Computed values

formula & space group & theory & theoretical VBM–CBM gap [eV] \\
\hline
RbCrSe2 (rubidium chromium selenide) & R3m & PBEsol+U+SOC & 0.71 \\